Ga2Ni2Ca [I4/mmm], neutral Ca-site vacancy, 25-atom cell, from the pure elements by r²SCAN -> ΔEf 3.50 eV
Cd5MgS4Te2 [P3m1], neutral S-site vacancy (site 4 of 4), 36-atom cell, from the pure elements by GGA-PBEsol -> ΔEf 2.78 eV
BiSnAu [F-43m], neutral Au on the Sn site, 24-atom cell, from the pure elements by GGA-PBEsol (remark: doubtful) -> ΔEf 0.72 eV
LiH3NI [P2_1], neutral H-site vacancy (site 1 of 3), 24-atom cell, from the pure elements by r²SCAN+D3(BJ)-ATM -> ΔEf 2.55 eV